At the r²SCAN + T-matrix and Boltzmann transport level, magnesium at the carbon position in 4H-silicon carbide [P63mc, no. 186] (4H phase, quasicubic C site, charge-neutral, Mg displaced into an interstitial–vacancy-like configuration, defect density 1e20 cm⁻³, within the RTA at 300 K) (remark: this method missed its lab check) shows a 50% accumulation frequency of the lattice thermal conductivity of 2.4 THz and a MFP below which phonons contribute 50% of the lattice thermal conductivity of 2800 nm.